Calculations on Li2CuSbS4 in Pc with r2SCAN-L (remark: doubtful: it includes the strain energy of another functional's geometry) yield a mixing enthalpy with respect to Pmn21 Cu3SbS4 and Pmn21 Li3SbS4 of 1.737 meV atom⁻¹.